Computed values

At the HSE06 level, Sn3PbSSeTe2 in I4mm (remark: doubtful: it includes the strain energy of another functional's geometry) shows an enthalpy of mixing ΔH_mix from the P4mm end members Pb4SSeTe2 and Sn4SSeTe2 of 4.208 meV per atom.
According to MACE-MPA-0 (machine-learned potential), the strontium calcium palladium phosphide Sr3CaPd4P4 in Pmm2 has a cell volume per atom of 21.7 A^3/atom.
At the optB88-vdW level, a (10-10) slab of Hf3Ti3Ge2Si in P-62m (18.1 Å thick layer) shows a WF of 3.94 eV.
According to HSE06, Zn_Au^0 (5-fold site) in Ca-Au-Zn compound Ca3Au4Zn7 in P-1 (28-atom supercell) has a density of states N(E) averaged over approximately EF ± 0.4 eV of 0.350 states/eV per atom.
At the r²SCAN level, S_Cl (next to 1 Mg and 2 Mn) in a sheet of magnesium manganese chloride Mg2MnCl6 (1 out of 18) (remark: doubtful) shows an electron affinity (EA) of 6.21 eV.
At the HISS level, V_N^0 in titanium gallium nitride Ti3Ga2N in P4_132 (24-atom supercell) shows a density of states N(E) averaged over approximately EF ± 0.4 eV of 0.494 states/eV per atom.
According to GGA-PBEsol, La_Y in yttrium boride YB4 in P4/mbm (1 out of 8) has a density of states N(E) averaged over approximately EF ± 0.4 eV of 0.120 states/eV per atom.
At the GGA-PBEsol level, a (0001) slab of lanthanum selenide La2Se3 in R-3c (6.5 Å thick layer) shows an electron affinity (EA) of 2.74 eV.
At the GFN1-xTB (tight binding) level, Mo3VS6Se2 in Cm (remark: doubtful: it relaxed to a cell whose proportions differ from the given one's by over 8%) shows a density of states N(E) averaged over approximately EF ± 0.4 eV of 0.621 states/eV per atom.
At the GGA-PBEsol level, Bi substituting for Sn in CaSnO3 in R-3 (1 in 8) shows a total spin magnetic moment of the cell of 1 μ_B and a largest atomic spin magnetic moment of 0.154 μ_B.
According to GGA-PBEsol, a neutral Zn-on-Zr antisite (site 2 of 3) in YZr5Zn6 in Immm (24-atom cell, from the pure elements) has a defect formation energy of 0.88 eV.
According to AM05, Zr_Nb^0 (site 1 of 2) in zirconium niobium carbide ZrNb3C4 in R-3m (32-atom supercell) has a density of states N(E) averaged over approximately EF ± 0.4 eV of 0.329 states/eV per atom.
At the optB88-vdW level, the lanthanum scandium platinum silicide La2ScPt3Si4 in P-4m2 shows a density of states N(E) averaged over approximately EF ± 0.4 eV of 0.426 states/eV per atom.
According to r²SCAN, N_Ni (site 1 of 2) in strontium nickel oxide SrNi4O8 in R-3m (25% N substitution) has a density of states N(E) averaged over approximately EF ± 0.4 eV of 0.150 states/eV per atom, a spin polarization around the Fermi energy of 16.58 %, a total spin magnetic moment of the cell of 3 μ_B and a largest atomic spin magnetic moment of 1.782 μ_B.
According to AM05, Hg4S3Se in Pmn21 (remark: doubtful: it includes the strain energy of another functional's geometry) has a ΔEf of -0.16 eV atom⁻¹.
At the vdW-DF-cx level, a (10-10) slab of Zr-Ru-Zn compound Zr3RuZn2 in P-3m1 (15.9 Å thick layer) (remark: doubtful: it includes the strain energy of another functional's geometry) shows a surface energy γ of 2.20 J/m².
According to r2SCAN+SOC, a (010) slab of scandium indium selenide Sc3In2Se6 in C2/m (5.8 Å thick layer) (remark: doubtful: it includes the strain energy of another functional's geometry) has a surface energy γ of 0.85 J/m².
According to LDA, Ca3Au6Si2Ge4 in Fmm2 (remark: doubtful: it includes the strain energy of another functional's geometry) has an enthalpy of mixing ΔH_mix from the I4/mmm end members CaAu2Ge2 and CaAu2Si2 of -2.600 meV per atom.
According to GGA-PBEsol, a (10-10) slab of Ni-Al compound NiAl5 in P-3m1 (4.9 Å thick layer) (remark: doubtful) has a density of states N(E) averaged over approximately EF ± 0.2 eV of 0.472 states/eV per atom.
According to PET-OMAD-S (machine-learned potential), the Sr-Ca-Bi compound SrCa8Bi6 in R-3 has a cell volume per atom of 34.6 A^3/atom.
At the r2SCAN+D3(BJ) level, Al_In (3-fold site) in indium selenide In3Se4 in R-3m (1 out of 12) shows an energy of substitution of -0.33 eV.
According to HSEsol+SOC, a (11-20)-cut slab of magnesium copper arsenide MgCuAs (with a thickness of about 8 Å, orientation given in the ordered crystal's own axes) has a calculated energy gap of 0.64 eV.
At the HSE06 level, Na2LiBiO4 in Fmmm shows an optical transition energy (median) of 7.564 eV.
According to SevenNet-l3i5 (machine-learned potential), Sr4Nb3SbO14 in Cm has a GH of 52.80 GPa, a VRH Young's modulus of 134.7 GPa, a highest zone-center phonon frequency of the computed cell of 840.3 cm^-1, a Poisson's ratio (Voigt–Reuss–Hill average) of 0.275, a polycrystalline longitudinal sound velocity of 5.798 km s⁻¹ and a transverse wave speed cT in a polycrystalline solid of 3.229 km s⁻¹.
At the GGA-PBEsol level, a (0001) slab of Ba-Zn-In compound Ba4Zn2In in R-3m (9.3 Å thick layer) shows a surface energy γ of 0.29 J/m².
According to r²SCAN, a (11-20) slab of cadmium mercury telluride Cd3HgTe4 in P3m1 (6.9 Å thick layer) has a surface energy γ of 0.22 J/m².
At the r²SCAN level, Si7GeSn6 in Imm2 shows a length of lattice vector a of 4.181 Å, a cell parameter along the b axis of 4.202 Å and a c-axis length of 41.81 Å.
At the HISS level, a (0001)-cut slab of Cr-Pd-Cu compound CrPd3Cu3 (thickness t ≈ 11 Å (ordered-cell indices), V substitution at the outermost Cr sites) (remark: doubtful: the cells may be in different spin or electronic states, so their differences needn't come from the stated change) shows a total magnetic moment per atom of 0.52 Bohr magnetons per atom.
At the r2SCAN+D3(BJ)-ATM level, a (100) slab of Ca-Pd-Zn compound Ca3PdZn8 in C2/m (4.4 Å thick layer) shows a surface energy γ of 1.04 J/m².
According to r2SCAN+rVV10, L12 TaCo3 in Pm-3m has a density of states N(E) averaged over approximately EF ± 0.4 eV of 0.806 states/eV per atom.
According to HSE06, a neutral Si vacancy (site 1 of 2) in Pt2GeSi in Pmc21 (32-atom cell, from the pure elements) (remark: doubtful: it includes the strain energy of another functional's geometry) has a defect formation energy of 1.25 eV.
At the r2SCAN+D3(BJ)+SOC level, the barium gold tin germanide Ba2Au3Sn4Ge in P-4m2 shows a density of states N(E) averaged over approximately EF ± 0.4 eV of 0.355 states/eV per atom.